DFT results

Q: What does r2SCAN+rVV10 give for TaNbO5 (space group Pm) (at 5 GPa)?
A: The calculated minimum direct band gap is 3.117 eV.

Task: estimate the SevenNet-0 (machine-learned potential) result for cubic NbZrF6 (space group Fm-3m).
Answer: elastic stiffness constant C11 235.5 GPa, elastic stiffness constant C12 31.46 GPa and elastic stiffness constant C44 -23.58 GPa

Q: What does rev-vdW-DF2 give for monoclinic HgCu2SiSeTe3 (space group Cm)?
A: The density of states within about 0.2 eV of the Fermi energy is 0.033 states/eV per atom.

Q: What does r²SCAN give for hexagonal In3ZnRh2Y3 (space group P-62m)?
A: The density of states within about 0.2 eV of the Fermi energy is 0.581 states/eV per atom.

Task: estimate the PBEsol+DMFT result for HfMoS2Te2 (space group P3m1).
Answer: largest lasting magnetic moment of any d shell in the paramagnetic regime 0.314 μ_B, instantaneous d-shell moment (maximum over sites) 1.904 μ_B and quasiparticle mass enhancement factor m*/m_b 1.157

Task: estimate the r²SCAN result for monoclinic VMgSbO6 (space group Cm).
Answer: atomic volume 11.6 Å^3/atom

Q: What does GGA-PBEsol give for monoclinic Ag10AuPt (space group Cm) (+0.8% [010] uniaxial strain)?
A: The density of states within about 0.4 eV of the Fermi energy is 0.295 states/eV per atom, the total energy per atom referenced to zero strain is 0.565 meV atom⁻¹ and the axial stress under uniaxial loading (tensile positive) is 1.236 GPa.

Task: estimate the rVV10 result for tetragonal TaZr5Ge4 (space group P4/m) (under biaxial strain of -1% in the (001) plane) (remark: doubtful: the k-mesh, or the interpolation on it, may be too coarse).
Answer: density of states within about 0.2 eV of the Fermi energy 0.675 states/eV per atom

Task: estimate the r2SCAN+rVV10 result for orthorhombic CrVB2 (space group Amm2) (remark: doubtful: it includes the strain energy of another functional's geometry).
Answer: E_f -0.67 eV atom⁻¹

Q: What does GGA-PBEsol give for orthorhombic PtTiGeSi (space group Pmn2_1)?
A: The E_f is -0.53 eV atom⁻¹.

Q: What does GGA-PBEsol give for rhombohedral Al4Ni2RhIr (space group R-3m)?
A: The density of states within about 0.2 eV of the Fermi energy is 0.564 states/eV per atom, the Voigt–Reuss–Hill shear modulus is 37.78 GPa, the Hill Young's modulus E_H is 106.5 GPa, the elastic stiffness constant C11 is 313.8 GPa, the elastic stiffness constant C12 is 157.0 GPa and the elastic stiffness constant C13 is 119.9 GPa.

Task: estimate the GGA-PBEsol result for monoclinic AlCr8 (space group C2/m) (at the lattice parameters of V8Al).
Answer: density of states within about 0.2 eV of the Fermi energy 0.931 states/eV per atom

Task: estimate the r²SCAN result for trigonal Nb2Ta6Sc (space group P-3m1) (-2% [11-20] uniaxial strain).
Answer: atomic volume 18.5 Å^3/atom

Q: What does r²SCAN give for orthorhombic GaAlLi2K4P4 (space group I222) (under biaxial strain of +1.5% in the (001) plane)?
A: The hole effective mass m_h* harmonically averaged over directions is 1.822 m0, the total energy per atom referenced to zero strain is 1.973 meV atom⁻¹ and the mean biaxial stress (tension positive) is 0.959 GPa.

Task: estimate the r2SCAN+D3(BJ) result for trigonal Sn2VHfS8 (space group P3m1) (AFM, alternating (10-10) planes).
Answer: density of states within about 0.4 eV of the Fermi energy 0.228 states/eV per atom and maximum site-projected spin moment 1.249 μ_B

Q: What does GGA-PBEsol give for cubic ZnCu4Hf (space group F-43m)?
A: The E_f is -0.17 eV atom⁻¹.

Task: estimate the LDA (VWN) result for tetrataenite (FeNi) (+1.5% [110] uniaxial strain).
Answer: density of states within about 0.2 eV of the Fermi energy 0.700 states/eV per atom, average band velocity magnitude at E_F 4.222 10⁵ m/s, spin polarization near the Fermi level -23.88 % and maximum site-projected spin moment 2.493 μ_B
When unstrained Fe0.5Ni0.5 (alloy, Fm-3m) is measured, the ordered moment is 2.6 μB (for Fe, neutron diffraction and magnetometry).

Q: What does r²SCAN give for Mn2Sn (space group P-62m) (no spin)?
A: The density of states within about 0.2 eV of the Fermi energy is 1.499 states/eV per atom.

Task: estimate the DFT-LDA result for CoBr3 (space group C2/m).
Answer: atomic volume 22.1 Å^3/atom

Task: estimate the PET-MAD-S 1.6 (machine-learned potential) result for ZnAl2SnN4 (space group Pm) (+1% biaxial strain in the (001) plane).
Answer: atomic volume 12.1 Å^3/atom

Task: estimate the PET-OMat-S (machine-learned potential) result for rhombohedral SrPbPBr (space group R3m).
Answer: lowest optical phonon frequency at Γ (imaginary shown as negative) 57.67 cm^-1

Q: What does r2SCAN+SOC give for orthorhombic Hg6Mg2Sr (space group Immm) (under biaxial strain of +3.6% in the (001) plane)?
A: The calculated VBM–CBM gap is 0.00 eV.

Task: estimate the r²SCAN result for SnHg2Cd3Se6 (space group C2).
Answer: E_f -0.45 eV atom⁻¹

Task: estimate the rigid-ion Morse (force field) result for orthorhombic tridymite (SiO2) (space group C222_1) (under biaxial strain of +1.6% in the (010) plane).
Answer: total energy per atom referenced to zero strain 0.935 meV atom⁻¹ and mean biaxial stress (tension positive) 0.579 GPa